First-principles data

Co(CH3N(CH3)CH2CHN(CH3)CH3)Cl adsorbed on Co(0001) by rev-vdW-DF2 → net Bader charge on the adsorbate -0.34 e, work function change on adsorption (one adsorbate per 1.33 nm²) -1.45 eV, highest harmonic wavenumber of the adsorbate 3074 cm-1
atomic Cl adsorbed on amorphous SiO2 with 2.1 OSiMe3 and 2.1 OH per nm², surface coverage 0.69 /nm² by r2SCAN+rVV10 (remark: distant slab atoms move, so it may depend on the cell's size; one small patch, and a learned potential made the glass; the surface is metastable, as it has a lower form; at best metastable, as a reacted form is lower in r2SCAN+rVV10) → net Bader charge on the adsorbate -0.27 e, vacuum level shift on adsorption -0.33 eV, magnitude of the adsorbate's Hirshfeld spin moment 0.63 μB
HF on the (211) surface of iridium precovered with 14.6 fluorine atoms per nm², 1.09 nm² surface supercell by rev-vdW-DF2 (remark: an adsorbed state may be short-lived; the layer has a lower arrangement that the search missed) → net Bader charge on the adsorbate 0.00 e, work function change on adsorption 0.35 eV, highest harmonic wavenumber of the adsorbate 3751 cm-1
ethanol/Mo(110) adsorption system with a clean substrate surface, intact molecule, surface coverage 0.89 nm^-2 by r2SCAN+rVV10 → net Bader charge on the adsorbate -0.04 e, work function change on adsorption -0.94 eV
CH2NC(CH2)N adsorbate on NiSi2(111), Si-terminated by rev-vdW-DF2 → net Bader charge on the adsorbate -2.28 e, work function change on adsorption (one adsorbate per 1.15 nm²) 0.11 eV, highest harmonic wavenumber of the adsorbate 3042 cm-1
O3 on chlorinated m-HfO2(-111) with 2.3 on-top and 6.9 bridge-bonded Cl per nm², intact molecule, surface coverage 0.76 nm^-2 by r2SCAN+rVV10 (remark: at best metastable, as a reacted form is lower in r2SCAN+rVV10) → net Bader charge on the adsorbate -0.05 e, vacuum level shift on adsorption -0.12 eV
TaI5 on clean Cu(111), intact molecule, surface coverage 1.14 nm^-2 by r2SCAN+rVV10 → net Bader charge on the adsorbate -0.33 e, work function change on adsorption 0.08 eV
BF3 adsorbed on bare amorphous InGaZnO4, coverage 0.86 per nm², intact by r2SCAN+rVV10 (remark: one small patch, and a learned potential made the glass) → net Bader charge on the adsorbate -0.04 e, vacuum level shift on adsorption 0.57 eV
SiH3SiH adsorbed on Si-terminated IrSi(011) (axes b < a < c) by rev-vdW-DF2 (remark: some starts fell apart, so it may be short-lived) → net Bader charge on the adsorbate 0.66 e, work function change on adsorption (one adsorbate per 1.57 nm²) -0.09 eV, highest harmonic wavenumber of the adsorbate 2142 cm-1
BCl3 on clean Ta(110), intact molecule, surface coverage 0.81 nm^-2 by r2SCAN+rVV10 (remark: at best metastable, as a reacted form is lower in r2SCAN+rVV10) → net Bader charge on the adsorbate -1.15 e, work function change on adsorption -0.49 eV
single fluorine atom adsorbed on the clean β-Ga2O3(010) surface, surface coverage 0.73 /nm² by r2SCAN+rVV10 (remark: the gap nearly closes, so it's sensitive to the cell and method; the surface is metastable, as it has a lower form) → net Bader charge on the adsorbate -0.75 e, vacuum level shift on adsorption 0.22 eV, magnitude of the adsorbate's Hirshfeld spin moment 0.00 μB
AlCl3/MgO(100) adsorption system with a bare substrate, intact molecule, surface coverage 0.71 nm^-2 by r2SCAN+rVV10 → net Bader charge on the adsorbate -0.08 e, vacuum level shift on adsorption 1.04 eV
RuO4 adsorbed on hydroxylated m-ZrO2(-111), 4.5 bridging OH nm⁻², intact molecule, surface coverage 0.75 nm^-2 by r2SCAN+rVV10 (remark: a bond of the surface opens) → net Bader charge on the adsorbate -0.38 e, vacuum level shift on adsorption 0.45 eV
star-C4 adsorbed on Si-terminated CoSi2(111), star-C4: three bare carbon atoms around a fourth by rev-vdW-DF2 → net Bader charge on the adsorbate -2.78 e, work function change on adsorption (one adsorbate per 1.12 nm²) -0.04 eV, highest harmonic wavenumber of the adsorbate 1149 cm-1
MgCp2 adsorbed on a free monolayer of MoS2, with one top S in 16 missing, coverage 0.72 per nm², intact by r2SCAN+rVV10 → net Bader charge on the adsorbate -0.01 e, vacuum level shift on adsorption -0.11 eV
atomic H adsorbed on Rh(111) precovered with 6.0 CO per nm², 1.01 nm² cell by rev-vdW-DF2 → net Bader charge on the adsorbate -0.14 e, work function change on adsorption 0.00 eV, highest harmonic wavenumber of the adsorbate 1138 cm-1
Ni(CH3N(CH2)CH2CH(CH3)O) adsorbed on Ni(111) by rev-vdW-DF2 → net Bader charge on the adsorbate -0.23 e, work function change on adsorption (one adsorbate per 0.85 nm²) -2.02 eV, highest harmonic wavenumber of the adsorbate 3095 cm-1
CHCHCHC on the N/Ti-terminated (100) surface of TiN by rev-vdW-DF2 → net Bader charge on the adsorbate -0.67 e, work function change on adsorption (one adsorbate per 1.07 nm²) 0.50 eV, highest harmonic wavenumber of the adsorbate 3040 cm-1
AlH(CH3)2I on Al-terminated θ-CuAl2(001) by rev-vdW-DF2 → net Bader charge on the adsorbate -0.84 e, work function change on adsorption (one adsorbate per 1.46 nm²) 0.15 eV, highest harmonic wavenumber of the adsorbate 3008 cm-1
SiCH3 on the Co/Si-terminated (100) surface of CoSi by rev-vdW-DF2 → net Bader charge on the adsorbate 0.35 e, work function change on adsorption (one adsorbate per 1.17 nm²) -0.36 eV, highest harmonic wavenumber of the adsorbate 3032 cm-1
MoO2Cl2/NiAl(110) adsorption system with a bare substrate, intact molecule, surface coverage 1.08 nm^-2 by r2SCAN+rVV10 → net Bader charge on the adsorbate -2.13 e, work function change on adsorption 0.31 eV
acetic acid adsorbed on GaN(0001), with OH on three in four of the top Ga atoms and H2O on the rest, intact molecule, surface coverage 0.95 nm^-2 by r2SCAN+rVV10 (remark: the slab has an unscreened polarization field; the surface is metastable, as it has a lower form) → net Bader charge on the adsorbate -0.04 e, vacuum level shift on adsorption 0.05 eV
Al(Me-amd) adsorbed on Ru(10-15), Me-amd: N,N'-dimethylacetamidinate by rev-vdW-DF2 → net Bader charge on the adsorbate 0.68 e, work function change on adsorption (one adsorbate per 1.35 nm²) -0.93 eV, highest harmonic wavenumber of the adsorbate 3040 cm-1
RuCl2(CO) adsorbed on Ru/Si-terminated CsCl-type RuSi(110) by rev-vdW-DF2 → net Bader charge on the adsorbate -0.78 e, work function change on adsorption (one adsorbate per 0.97 nm²) 0.26 eV, highest harmonic wavenumber of the adsorbate 1971 cm-1